{"formula": "wurtzite GaSb", "case": "uniaxially strained by -1% along [0001]", "xc": "PBE", "lattice constant a [angstrom]": 4.390, "unit-cell parameter c [angstrom]": 7.148, "ρ [g/cm^3]": 5.331, "mean nearest-neighbour (NN) spacing [angstrom]": 2.685, "shortest Ga–X distance (X in the first shell) [angstrom]": 2.685, "d_max from Ga to its first coordination shell [angstrom]": 2.686, "experiment": "unstrained GaSb (zincblende, F-43m): density = 5.614 g/cm³"}
{"formula": "BAlN2", "sg": "P-4m2", "case": "-0.5% biaxial strain in the (001) plane", "xc": "PBEsol", "lattice constant a [angstrom]": 2.783, "unit-cell parameter c [angstrom]": 4.149, "ρ [g/cm^3]": 3.402, "mean nearest-neighbour (NN) spacing [angstrom]": 1.689, "shortest B–X distance (X in the first shell) [angstrom]": 1.637, "d_max from B to its first coordination shell [angstrom]": 1.637}